[r2SCAN+rVV10] CH4 adsorbed on bare α-quartz SiO2(0001), closed by siloxane bridges, coverage 0.70 per nm², intact: min. nonbonded d(H···O), H in adsorbate, O in surface = 2.73 Å, largest Δr(C–H) upon adsorption = 0.002 Å
[HSE06 hybrid DFT] C on O's site with added H near the interface of amorphous SiO2 on amorphous InGaZnO4 (model 2), 1.7 Å into the amorphous SiO2 from interface 1 (remark: one site in one model; one charge is only metastable; this method missed its lab check): Fermi level above the amorphous InGaZnO4 VBM at which charge states +1 and 0 have equal formation energy = 2.91 eV, Fermi level above the amorphous InGaZnO4 VBM at which charge states 0 and -1 have equal formation energy = 3.72 eV